Computed values

crystal  symmetry  system  theory  result
Ni2Se3  R-3c  -  r2SCAN+rVV10  E_form -0.32 eV/atom
Pt4AuSn  P2_1/m  substitutional Ag impurity at the Pt site (next to 1 Au, 10 Pt and 1 Sn), 1 out of 16  DFT-PBEsol  ΔE_sub 0.02 eV